Calculated properties

| Crystal | Symmetry | System | Theory | Remark | Result |
|---|---|---|---|---|---|
| MgNiN | P4_2/mmc | Mn_Mg, 1 in 8 | r2SCAN | doubtful: it includes the strain energy of another functional's geometry | substitution energy 0.74 eV |
| ZnPSeS2 | C2/m | sheet, 2 layers | r2SCAN+D4 | - | ionization potential 6.09 eV |
| NaScS2 | R-3m | - | HSE06 | - | calculated band gap 2.74 eV |
| BaZn2Al | R3m | - | r2SCAN+D4 | - | density of states within about 0.2 eV of the Fermi level 0.699 states/eV per atom; mean Fermi velocity 4.007 10⁵ m/s |
| Rb2NbO3F | - | thin film exposing the (100) face, about 10 Å thick | HSE06 | - | electron affinity 2.79 eV |
| Rh2Cu2Zn3 | R-3m | (0001) surface, 12.0 Å film | LDA | - | work function 4.79 eV |
| SrLaCu2Sb2 | P-3m1 | - | r2SCAN | - | lattice constant a 4.446 Å; lattice constant c 8.936 Å; density 6.483 g/cm³; mean distance to the nearest neighbour 2.828 Å; shortest distance between two atoms 2.577 Å |
| VPt2S6 | P-3m1 | - | r2SCAN | - | density of states within about 0.4 eV of the Fermi level 0.315 states/eV per atom; spin polarisation near the Fermi level 73.14 %; largest spin moment on one atom 1.341 μB |
| CoNi3Cu2 | Pmn2_1 | (100) surface plane, 7.4 Å film | HSE06 | doubtful: it includes the strain energy of another functional's geometry | surface energy 1.76 J/m² |
| V15Pt | Pm-3m | Vac_V^{0} (site 1 of 4), 32-atom cell, V-rich | HSE06 | doubtful: it includes the strain energy of another functional's geometry | defect formation energy 2.50 eV |
| UNi2P2 | I4/mmm | (100) surface plane, 7.4 Å film | HSE06 | - | density of states within about 0.2 eV of the Fermi level 0.358 states/eV per atom; spin polarisation near the Fermi level 3.39 %; largest spin moment on one atom 2.503 μB |
| Ti8In2C3N3 | P-3m1 | - | HSE06 | - | density of states within about 0.4 eV of the Fermi level 0.258 states/eV per atom |